Simulation summary

compound & symmetry & case & theory & remark & effective mass of electrons [m_e] \\
\hline
CdZnSeS & Pmm2 & 1 + 1 superlattice & r2SCAN & - & 0.13 \\
Mg2PbHgSe4 & P3m1 & m/n superlattice, m = 2, n = 2 & r2SCAN & - & 0.17 \\
ScLaO3 & P6_3/mmc & - & PW91 & - & 1.02 \\
AlGa2InAs2P2 & Pm & m/n superlattice, m = 1, n = 1 & r2SCAN & - & 0.12 \\
PbBrCl & Cmmm & 1 + 1 superlattice & PBE & - & 0.34 \\
B2PSb & R3m & - & PBEsol & doubtful: the gap is so narrow that the bands may be inverted & 0.31 \\
Sn2Ge2SeSTe2 & Pm & 1 + 1 superlattice & LDA & - & 0.33 \\
SrBaCl4 & Pmmn & m/n superlattice, m = 2, n = 2 & LDA & - & 0.32 \\